First-principles data

With HISS, we obtain for VSb2 (I4/mcm) (-1% biaxial strain in the (110) plane) an average DOS within approximately ±0.2 eV of the Fermi level of 0.362 states/eV per atom, a strain energy per atom of 3.477 meV/atom and an avg. in-plane stress (+ = tension) of -2.953 GPa.
With HSE06, we obtain for VNiIrPt (Pmmm) an average DOS within approximately ±0.2 eV of the Fermi level of 0.286 states/eV per atom, a spin polarization near the Fermi level of 6.95 % and a max. atomic spin moment ms of 1.148 μ_B.
With PBEsol, we obtain for InAl2PAs2 (Immm) (on the lattice of GaAl2PAs2) an average DOS within approximately ±0.2 eV of the Fermi level of 0.348 states/eV per atom.
Calculations on Ti2Pd2Ni2InAl (P-4m2) (on the lattice of Ti2Pd2Au2InAl) with HSE06 yield an average DOS within approximately ±0.2 eV of the Fermi level of 0.579 states/eV per atom.
With HSE06, we obtain for Ta2Hf2Ru (I4/mmm) an average DOS within approximately ±0.2 eV of the Fermi level of 0.898 states/eV per atom.
Calculations on Si4C3Ge (Pmm2) with HSE06 yield an average DOS within approximately ±0.2 eV of the Fermi level of 0.078 states/eV per atom.
With optB86b-vdW+U, we obtain for MgZn4Te5 (R-3m) an average DOS within approximately ±0.2 eV of the Fermi level of 0.376 states/eV per atom.
With LDA, we obtain for Zr4IrCu (Cmmm) an average DOS within approximately ±0.2 eV of the Fermi level of 0.546 states/eV per atom.
Calculations on TiRu2In (Fm-3m) with HSE06 yield an average DOS within approximately ±0.2 eV of the Fermi level of 0.653 states/eV per atom and a Fermi velocity averaged over the Fermi surface of 3.878 10⁵ m/s.
With HSE06, we obtain for W2RuNi (Pmm2) (remark: doubtful: the average over energy may be far from the value at the Fermi level itself, and can even change the other way) an average DOS within approximately ±0.2 eV of the Fermi level of 0.631 states/eV per atom.
Calculations on Cs2NaZnF6 (Fm-3m) with WC (remark: doubtful: the average over energy may be far from the value at the Fermi level itself, and can even change the other way) yield an average DOS within approximately ±0.2 eV of the Fermi level of 0.957 states/eV per atom.
With r2SCAN, we obtain for TiAu4 (I4/m) (+1.6% biaxial strain in the (110) plane) (remark: doubtful: the average over energy may be far from the value at the Fermi level itself, and can even change the other way) an average DOS within approximately ±0.2 eV of the Fermi level of 0.646 states/eV per atom.
With PBEsol, we obtain for BaIn2AgZn (I4mm) (on the lattice of BaMg2AgZn) an average DOS within approximately ±0.2 eV of the Fermi level of 0.525 states/eV per atom.
With LDA (VWN)+SOC, we obtain for Zr2TaB6 (P6/mmm) an average DOS within approximately ±0.2 eV of the Fermi level of 0.199 states/eV per atom.
Calculations on MoPd2 (Immm) with HSE06 yield an average DOS within approximately ±0.2 eV of the Fermi level of 0.496 states/eV per atom and a Fermi velocity averaged over the Fermi surface of 5.991 10⁵ m/s.
With HSE12s, we obtain for Ta3In (P4/mmm) (+1.6% uniaxial strain along [001]) an average DOS within approximately ±0.2 eV of the Fermi level of 0.426 states/eV per atom and a Fermi velocity averaged over the Fermi surface of 4.734 10⁵ m/s.
With r2SCAN+rVV10, we obtain for Ti3Se5Te (P3m1) an average DOS within approximately ±0.2 eV of the Fermi level of 0.291 states/eV per atom.
With TPSS, we obtain for Sn2SiGe3 (P3m1) an average DOS within approximately ±0.2 eV of the Fermi level of 0.055 states/eV per atom.
With vdW-DF2, we obtain for MgLa2Zn (P4/mmm) an average DOS within approximately ±0.2 eV of the Fermi level of 1.201 states/eV per atom, a Fermi velocity averaged over the Fermi surface of 2.703 10⁵ m/s, an arithmetic mean of the Voigt and Reuss shear moduli of 20.08 GPa, an E_Hill of 50.93 GPa, a C11 of 53.03 GPa and a C12 of 29.56 GPa.
Calculations on RbKSn2Sb2 (P4mm) with PBEsol yield an average DOS within approximately ±0.2 eV of the Fermi level of 0.463 states/eV per atom.
With LDA, we obtain for RuCu2 (P-3m1) an average DOS within approximately ±0.2 eV of the Fermi level of 0.834 states/eV per atom and a Fermi velocity averaged over the Fermi surface of 4.311 10⁵ m/s.
Calculations on VWCN (Amm2) (on the lattice of NbWCN) with r2SCAN yield an average DOS within approximately ±0.2 eV of the Fermi level of 0.139 states/eV per atom.
With rVV10, we obtain for MoSTe (C2/m) (on the lattice of HfSTe) an average DOS within approximately ±0.2 eV of the Fermi level of 1.088 states/eV per atom, a spin polarization near the Fermi level of 46.59 % and a max. atomic spin moment ms of 1.606 μ_B.
Calculations on NiCu2Sn2 (P-6m2) with r2SCAN+rVV10 yield an average DOS within approximately ±0.2 eV of the Fermi level of 0.228 states/eV per atom.
Calculations on WN (P-62m) (on the lattice of TaN) with HISS yield an average DOS within approximately ±0.2 eV of the Fermi level of 0.692 states/eV per atom.
With BLYP, we obtain for Nb2Co (I4/mcm) an average DOS within approximately ±0.2 eV of the Fermi level of 0.987 states/eV per atom.
With HSE06, we obtain for Zr2Nb2Zn (I4/mmm) an average DOS within approximately ±0.2 eV of the Fermi level of 0.974 states/eV per atom.
With PBEsol, we obtain for CaAg2Ga (R-3m) an average DOS within approximately ±0.2 eV of the Fermi level of 0.379 states/eV per atom, a Fermi velocity averaged over the Fermi surface of 8.451 10⁵ m/s, an arithmetic mean of the Voigt and Reuss shear moduli of 23.52 GPa, an E_Hill of 59.78 GPa, a C11 of 125.7 GPa and a C12 of 51.99 GPa.
With HSE06, we obtain for WRu3In2 (P4/mmm) an average DOS within approximately ±0.2 eV of the Fermi level of 0.378 states/eV per atom.
Calculations on MoPd3 (Pmm2) with HSE06 yield an average DOS within approximately ±0.2 eV of the Fermi level of 0.897 states/eV per atom and a Fermi velocity averaged over the Fermi surface of 3.513 10⁵ m/s.
Calculations on Cr2IrAu5 (I4/mmm) with OFR2 yield an average DOS within approximately ±0.2 eV of the Fermi level of 0.603 states/eV per atom, a spin polarization near the Fermi level of 70.62 % and a max. atomic spin moment ms of 3.627 μ_B.
With HSE06, we obtain for Ti4AsN2S (P-6m2) an average DOS within approximately ±0.2 eV of the Fermi level of 0.238 states/eV per atom.